Calculated properties

1. BaBiBO4 [C2/m]: r²SCAN me* 0.78 m_0
2. NbOClBr2 [C2]: r2SCAN+D3(BJ) me* 3.81 m_0
3. Ba2CN2BrCl [Cm]: DFT-LDA me* 0.44 m_0
4. Te5Se3O18 [R3]: r2SCAN+D3(BJ) me* 1.49 m_0
5. BaMgO2 [P4/nmm]: vdW-DF3-opt2 me* 0.49 m_0
6. ordered InSi0.5Ge0.5S3 [Cm]: DFT-LDA me* 0.38 m_0
7. ordered CsSn0.5Ge0.5FBr2 [Pm]: vdW-DF2 me* 0.73 m_0
8. K2ThSb2 [P-3m1]: HISS+SOC (remark: doubtful) me* 0.58 m_0
9. Rb2LiIrBr6 [P-3m1]: r2SCAN+SOC me* 1.05 m_0
10. YTiNO2 [I212121]: WC me* 0.73 m_0
11. CsScTe2 [P63/mmc]: r²SCAN me* 0.61 m_0
12. ordered InSe2.5S0.5 [P1]: HLE17 me* 0.40 m_0
13. SrPbSb2O4Cl2 [Amm2]: r2SCAN+rVV10 me* 0.60 m_0
14. AgBO2 [C2/c]: DFT-LDA me* 0.77 m_0
15. Ca2MgCrO6 [I4/m]: GGA-PBEsol me* 1.03 m_0
16. NaInGeO4 [I-4]: MS-PBEl me* 0.42 m_0